DFT results

crystal & space group & method & formation enthalpy [eV per atom] \\
\hline
rhombohedral Pb$_3$S$_4$Sr & R-3m & DFT-LDA & -1.2 \\
Pb3GeO & Imma & GGA-PBEsol & -0.2 \\
trigonal AcO$_6$ScSe & P312 & r²SCAN & -2.5 \\
rhombohedral Ge$_2$LaNi & R-3m & r²SCAN & -0.7 \\
InAl5Sb6 & P3m1 & r²SCAN & -0.2 \\
tetragonal PdSb$_3$Zr$_2$ & P-4m2 & MS-PBEl & -0.7 \\
orthorhombic Ca$_2$Cu$_2$In & Immm & GGA-PBEsol & -0.3 \\
monoclinic Mg$_3$S$_2$Se$_2$Te$_2$Zn$_3$ & C2 & WC & -0.9 \\